According to PBE, PdRuFe4 [Cmme] (-1.2% biaxial strain in the (001) plane) has a density of states within about 0.4 eV of the Fermi energy of 0.982 states/eV per atom, a spin polarization P close to the Fermi level of -14.75 %, a largest on-site spin moment of 2.722 Bohr magnetons and a mean in-plane stress (negative in compression) of -4.581 GPa.